According to r2SCAN, Al₂As₆Ba₅Cu₂Mn₂Te₂ (I-4m2) has a density of 5.74 g/cm³, an energy above competing phases of 46 meV/atom and a cohesive energy of 3.90 eV/atom.

According to r2SCAN, Cu₄Si₃ (P-3m1) has a density of 5.65 g/cm³, an energy above competing phases of 61 meV/atom, a cohesive energy of 4.22 eV/atom and a states at Fermi level of 0.18 per eV per atom.